Computed values

Q: What does r²SCAN's bands and phonons, by Fröhlich's formula give for Zn$_2$CaP$_2$ [#164]?
A: The Fröhlich coupling constant α of the more strongly coupled carrier (r2SCAN phonons) is 0.6.

Task: estimate the r²SCAN's bands and phonons, by Fröhlich's formula result for xenotime-type scandium orthoarsenate.
Answer: Fröhlich coupling constant α of the more strongly coupled carrier (r2SCAN phonons) 4.3